r2SCAN+rVV10 run on SiO2 with an amorphous structure, one HCl molecule, bottleneck geometry for a single cell: centre to nearest atom of the empty glass 2.22 Å, ring composition 7 Si and 7 O, shortest guest–glass separation H···O 2.04 Å (remark: a learned potential made the glass) finished: jump length across the barrier = 4.2 Å, maximum host-atom displacement between the endpoints of the migration step = 0.2 Å, migration energy E_m for that individual jump from its shallower side, computed with coarser settings = 1.15 eV, ΔE‡ for that one hop from the deeper to the shallower site (coarser settings) = 1.72 eV